Calculated properties

Q: What does HISS give for a V_N–H pair near the Al2O3/GaN(0001) heterointerface (4.1 Å into the GaN from interface 1, the Ga face, (0001), of GaN against Al2O3) (remark: one site in one model; shallow levels aren't counted; the passivant doesn't stay bonded at the defect; its depth differs with its charge)?
A: The equilibrium charge state with E_F = E_VBM of GaN is 4 e and the stable charge state at the CBM of GaN is 0.00 e.

Q: What does HISS give for an N dangling bond (backed by two Si) with Se in place of the N near the interface of Si3N4 on the polar faces of GaN (5.4 Å into the amorphous Si3N4 from interface 1, the Ga face, (0001), of GaN against Si3N4) (remark: one site in one model; shallow levels aren't counted; the defect moves or rebonds away from this site)?
A: The equilibrium charge state with E_F = E_VBM of GaN is 2 e and the stable charge state at the CBM of GaN is 0.00 e.

Task: estimate the HSE result for an interfacial N-vacancy–F complex in the coherently strained Al0.25Ga0.75N/GaN(0001) heterostructure (1.6 Å into the Al0.25Ga0.75N from interface 2, the N face, (000-1), of GaN against Al0.25Ga0.75N) (remark: one site in one model; shallow levels aren't counted).
Answer: equilibrium charge state with E_F = E_VBM of GaN 2 e and stable charge state at the CBM of GaN 0.00 e

Q: What does HSE give for V_Ga near the SiO2/GaN(1-100) interface (3.4 Å into the GaN from interface 2, at a site bonded to 4 N) (remark: one site in one model; shallow levels aren't counted; the defect moves or rebonds away from this site)?
A: The equilibrium charge state with E_F = E_VBM of GaN is 4 e and the stable charge state at the CBM of GaN is -3 e.

Task: estimate the HSE result for an O vacancy near the interface of Al2SiO5 on GaN(0001) (2.6 Å into the amorphous Al2SiO5 from interface 1, the Ga face, (0001), of GaN against Al2SiO5, at a site bonded to 2 Si) (remark: one site in one model; shallow levels aren't counted; a nearby site is lower; a lower state of another sort isn't counted; includes a wider rearrangement of the stack; a lower structure may be missing).
Answer: equilibrium charge state with E_F = E_VBM of GaN 2 e and stable charge state at the CBM of GaN 0.00 e